DFT results

r2SCAN+rVV10 on rescaled r2SCAN geometries gives interstitial O (Oᵢ) diffusion in Ni₃Si (#221) (remark: not checked against measurements) a migration barrier for diffusion in three dimensions (without zero-point energy) of 0.94 eV and a migration barrier for diffusion in three dimensions (with zero-point energy from r2SCAN) of 0.87 eV.
RPBE on rescaled r2SCAN geometries gives P migration by the interstitial mechanism in Ir (Fm-3m) (remark: not checked against measurements; the small cell strains the interstitial, raising its energy; the small cell strains the saddle, raising its energy) a migration barrier for diffusion in three dimensions (without zero-point energy) of 2.14 eV and a migration barrier for diffusion in three dimensions (with zero-point energy from r2SCAN) of 2.12 eV.